Q: What does r2SCAN+D4 give for BiSb3Se3Te3 (Cm)?
A: The calculated band gap is 0.00 eV.

Q: What does HSE06+D4 give for Al2PAs (Cm, No. 8)?
A: The calculated band gap is 2.14 eV.